DFT results

HSE06 ΔSCF on r2SCAN geometries run on boron nitride (BN) (space group F-43m, cubic), native B interstitial, charge +3, atom: B with 4 N at 1.52 Å and 6 B at 1.96 Å, part of the defect (remark: such values missed their lab check, which had only other elements) finished: B 1s core-level shift relative to the perfect crystal = 5.50 eV
HSE06 ΔSCF on r2SCAN+rVV10 geometries run on (101) face of alpha-cristobalite SiO2 carrying 4.9 hydroxyls per square nanometre as single silanols, B atom (bonded to 3 Cl, and to O of the surface) of intact adsorbed BCl3, coverage 0.61 per nm² (remark: not checked against measurements) finished: ΔBE(B 1s) vs. gas-phase BCl3 (reference B bonded to 3 Cl) = -1.11 eV
PBEsol ΔSCF on r2SCAN geometries run on 4H-silicon carbide (space group P6_3mc, hexagonal), native C interstitial complexed with a B atom occupying a C lattice site, 4H polytype, charge -1, on the C site with 4 Si at 1.89 Å, atom: B with 1 C at 1.45 Å and 2 Si at 1.88 to 1.89 Å, part of the defect (remark: such values missed their lab check, which had only other elements) finished: B 1s BE shift referenced to the boron-on-silicon defect with charge -1 = -2.08 eV
r2SCAN ΔSCF run on monoclinic hafnia, B interstitial, charge +1, atom: B with 2 O at 1.41 to 1.43 Å and 3 Hf at 2.45 to 2.67 Å, part of the defect (remark: such values missed their lab check, which had only other elements) finished: B 1s BE shift referenced to the boron-on-hafnium defect with charge -1 = -1.50 eV, initial-state component of the B 1s XPS chemical shift, referenced to boron substituting for hafnium in the -1 charge state = -0.55 eV, final-state component of the B 1s CLS (vs. B_Hf with q = -1) = -0.95 eV